First-principles data

BN in F-43m, Ti on B's site, charge 0, spin 1/2, about D2d symmetry, nucleus: B with 4 N at 1.53 to 1.58 Å, 2.61 Å from the atom with the most spin, mean of 4 alike | HSE06 (remark: in a test radical the isotropic part was over 25% off the all-electron value) | isotropic ¹¹B hyperfine coupling constant: -0.58 MHz | ¹¹B anisotropic hyperfine constant b (A∥ = a + 2b): 1.27 MHz